Task: estimate the CHGNet 0.3.0+D3(BJ) (machine-learned potential) result for hexagonal GaS (space group P-6m2, hexagonal) (biaxially strained by +3% in the (0001) plane).
Answer: E_strained − E_unstrained 11.79 meV atom⁻¹ and average in-plane stress (tensile positive) 2.970 GPa

Q: What does PBE+D3 give for orthorhombic ZnSnCSe (space group I2_12_12_1, orthorhombic) (+1.5% uniaxial deformation along [010])?
A: The E_strained − E_unstrained is 1.108 meV atom⁻¹ and the applied uniaxial stress (σ > 0 for tension) is 1.100 GPa.

Q: What does PET-OMAD-S (machine-learned potential) give for tetragonal TaRu2Al (space group P4/mmm, tetragonal) ([100], [001] shear strain component = +2.25%)?
A: The E_strained − E_unstrained is 2.620 meV atom⁻¹ and the tangential stress is 2.590 GPa.

Task: estimate the MEAM (force field) result for tetragonal MnFe2Ni3 (space group P4/mmm, tetragonal) ((001) in-plane biaxial strain of +1%, no out-of-plane cell relaxation).
Answer: E_strained − E_unstrained 2.783 meV atom⁻¹ and average in-plane stress (tensile positive) 3.755 GPa